Computed values

H-terminated Si(110) (apart from the reaction site), band of the Si-H stretch of SiH bonded to three Si (3 modes per cell) at the reacting site after the step PH3(g) → PH2* + H* (at two bonded surface atoms (bare Si and bare Si)), 1.3 nm² per periodic cell; PBEsol (remark: not checked against measurements; the product may have lower forms); IR band intensity per simulation cell (electric field along the surface normal) 22 km/mol
hydroxylated (-111)-oriented monoclinic HfO2 surface with 2.3 × 10¹⁴ terminal and 2.3 × 10¹⁴ bridging OH per cm², band of the O-H stretch of hydrogen-bonded OH bonded to two Hf (the lower in wavenumber of 2 such; one mode per cell) at the reacting site after the step O-H* + HfI4 → O-HfI3* + HI, 1.3 nm² per periodic cell; PBEsol (remark: not checked against measurements; the product may have lower forms; rough, from few k-points); in-plane IR intensity per cell (x + y) 4000 km/mol
amorphous SiO2 surface model (OH coverage = 4.1 nm⁻²), band of the Si-O stretch of OH bonded to Si (mixed with the motion of the slab's own bonds; 3 modes per cell) at the reacting site before the step O-H* + SiMe3Cl → O-SiMe3* + HCl, 1.5 nm² per periodic cell; r2SCAN+rVV10 (remark: not checked against measurements; one small patch, and a learned potential made the glass); IR band intensity per simulation cell (electric field along the surface normal) 240 km/mol
β-Si3N4(0001) with 6.0 NH2 and 6.0 NH per nm², band of the free N-H stretch of hydrogen-bonded NH2 bonded to Hf and Si (one mode per cell) at the reacting site after the step N-HfCl3* + NH3 → N-HfCl2(NH2)* + HCl (earlier: HfCl4 binds at N-H and loses Cl as HCl), 1.5 nm² cell; r2SCAN+rVV10 (remark: not checked against measurements; the product may have lower forms); IR band intensity per simulation cell (electric field along the surface normal) 12 km/mol
hydroxylated α-Al2O3(0001) (15.3 bridging OH/nm²), band of the antisymmetric Mo-F stretch of F bonded to Mo (mixed with the bend of OH bonded to two Al; the lower in wavenumber of 2 such; one mode per cell) at the reacting site after the step O-H* + MoF6 → O-MoF5* + HF, 1.4 nm² per periodic cell; PBEsol (remark: not checked against measurements; the product may have lower forms; less sure, as it couples to atoms that were held; rough, from few k-points); in-plane IR intensity per cell (x + y) 70 km/mol
Si0.25Ge0.75(001)(2×1) with chemisorbed H on all spectator sites, band of the Si-Ge stretch of GeH3 bonded to Si (mixed with the motion of the slab's own bonds; 2 modes per cell) at the reacting site after the step Ge2H6(g) → GeH3* + GeH3* (at the two atoms of one dimer (bare Si and bare Si)), 2.5 nm² per periodic cell; PBEsol (remark: not checked against measurements; the product may have lower forms); IR band intensity per simulation cell (electric field along the surface normal) 0.0 km/mol
AlN(0001) with 0.75 ML OH and 0.25 ML H2O on the top-layer Al atoms, band of the scissor of OH2 bonded to Al (the lower in wavenumber of 2 such; 2 modes per cell), 1.0 nm² per periodic cell; PBEsol (remark: not checked against measurements; the slab has an unscreened polarization field; rough, from few k-points); in-plane IR intensity per cell (x + y) 58 km/mol